Crystal  Symmetry  System  Method  Result
Sr2AlInBi4  P4/mmm  1 + 1 superlattice  HSE06  average volume per atom 30.4 Å³/atom
Rb4ZnCdPbSn  Cm  -  PET-MAD-S 1.6 (machine-learned potential)  bulk modulus B 12 GPa
CoNiSi2  P2_1  -  PBEsol  ΔE_f -0.64 eV atom⁻¹
Pd2Pt2SiGe  P3m1  periodic 1/1 multilayer  PET-OMat-S (machine-learned potential)  average volume per atom 15.8 Å³/atom